When AlRhCuNb (space group P4mm, #99) is calculated with OFR2, the ΔE_f is -0.4 eV/atom. We ran PBEsol+D3(BJ) on ordered Mg0.75Zn0.25Se (space group P-43m, #215) (remark: doubtful: it includes the strain energy of another functional's geometry) and found that its ΔE_f is -1.0 eV/atom.